Computed values

When the reaction of H<sub>2</sub>O with GeF(OH)(SiH<sub>3</sub>)<sub>2</sub> in water to give GeF(OH)<sub>2</sub>(SiH<sub>3</sub>) and SiH<sub>4</sub> (undissociated solutes at 1 mol L⁻¹ in pure water, no explicit solvent molecules) is calculated with DLPNO-CCSD(T)/CBS//B3LYP-D4 plus ωB97M-V/SMD solvation (remark: checked against only a few measurements), the Gibbs energy of reaction at 25 °C is -37.8 kJ/mol.